Calculated properties

Crystal; Space group; Theory; Average distance between Ta and its 12 nearest neighbours [Å]; Average distance between Nb and its 12 nearest neighbours [Å]
monoclinic ordered Ta0.25Nb0.75Pd2; C2/m; DFT (r2SCAN); 2.800; 2.802